AgCu₂AsTe₄ [I4̄], temperature: 300; Boltzmann equation in r2SCAN+rVV10; mean relative phonon linewidth at room temperature (dispersion-corrected r2SCAN): 2.5 %
Ge [P4₃2₁2]; r²SCAN; magnetic moment: 0.00 μB/atom
tetradymite (Bi₂Te₂S) [R3̄m]; r2SCAN, of the electrons alone, at long wavelengths; double refraction: 1.013; optical index n: 4.132
D022 TaAl₃; r²SCAN; magnetic moment: 0.00 μB/atom